formula; theory; remark; ETS − EIS, with the adsorbed reactant as initial state [eV]
bond cleavage in adsorbed AlH(N(CH3)3) yielding the adsorbates AlH and N(CH3)3 on aluminum-terminated Al3Ti(110); rev-vdW-DF2; this method missed its lab check; 0.52
reaction Al(N(CH3)2)3I* → Al(N(CH3)2)2I* + N(CH3)2* on Al-terminated θ-CuAl2(001); optB88-vdW//rev-vdW-DF2; "the same calculation in rev-vdW-DF2 missed its lab check; DFT didn't follow the whole path"; 0.62